transition-state theory on PBEsol with r2SCAN+rVV10's prefactor run on individual Ru adatom at the Cu(111) B-step with triangular microfacets (remark: the same calculation in r2SCAN+rVV10 missed its lab check on barriers; the adatom is metastable, as it's lower once it enters or rearranges the surface; only a scale, as the barrier is under 3 kT) finished: terrace site-to-site jump frequency per path at 25 °C = 2e+11 s⁻¹, terrace site-to-site jump frequency per path at 100 °C = 2.9e+11 s⁻¹, terrace site-to-site jump frequency per path at 250 °C = 4.5e+11 s⁻¹, terrace site-to-site jump frequency per path at 400 °C = 5.8e+11 s⁻¹
transition-state theory on r2SCAN+rVV10 run on bare W(110), reaction Hf(OiPr)4 → Hf(OiPr)3* + OiPr* (Hf(OiPr)4 = tetraisopropoxohafnium) at a full inhibitor layer of bis(dimethylamino)dimethylsilane (bound by SiMe2(NMe2)2 → SiC4H12N* + C2H6N*; 1.3 per nm²), 1.48 nm² cell, gas at 10 Pa (remark: not checked against measurements; from a constrained structure, not a true saddle; the inhibitors move aside, over an unknown barrier; with estimated vibrations) finished: log₁₀ of the Arrhenius prefactor for the surface reaction starting from the adsorbed state, in s⁻¹, at 250 °C = 10.3, lg(k/s⁻¹) for the reaction starting from the adsorbed state, 250 °C = -9.8